Calculated properties

BN in F-43m, substitutional Mn impurity at the B site, charge +2, spin 1, about Td symmetry, nucleus: B with 4 N at 1.54 to 1.58 Å, 2.63 Å from the atom with the most spin, mean of 12 alike | HSE06 | quadrupole coupling eQVzz/h of ¹¹B: 0.95 MHz | field-gradient asymmetry η: 0.38 | net spin on the atom (in its Voronoi cell): 0.012 electrons | net s spin on the atom (in its PAW sphere): 0.003 electrons | net p spin on the atom (in its PAW sphere): 0.009 electrons